First-principles data

Compound	Symmetry	Theory	Formation energy per atom [eV atom⁻¹]	measured
W5Cu6S10Br6	No. 8	r²SCAN+rVV10	-0.63	-
NiRb2Te2	No. 71	DFT (r2SCAN)	-0.79	-
TaZn2N3	No. 36	DFT (r2SCAN)	-0.69	-
Tl3OCl	No. 148	hybrid DFT (HSE06)	-0.60	-
NbAuHg2F6	No. 149	vdW-DF3-opt2	-2.16	-
RuP8	C2/m	DFT (r2SCAN)	-0.22	-
Zr3C2	No. 12	DFT (r2SCAN)	-0.89	-
AuRhSr2	No. 225	DFT (r2SCAN)	-0.41	-
SnAuP	No. 9	optB86b-vdW	-0.14	-
rocksalt CuI	-	DFT (r2SCAN)	0.04	CuI (marshite, F-43m): formation enthalpy -67.8 kJ/mol (298 K)
BiGa8Cs3	No. 119	DFT (r2SCAN)	-0.16	-
PrSbTe	No. 129	r²SCAN+rVV10	-1.41	-